First-principles data

r²SCAN run on interstitial H near the a-HfO2/a-In2O3 interface, 3.2 Å from interface 1 in a-In2O3, bonded to 1 O for q = +1 and to 1 In for q = -1 (remark: one site in one model; shallow levels aren't counted) finished: charge state stable throughout the band gap of amorphous In2O3 = 1 e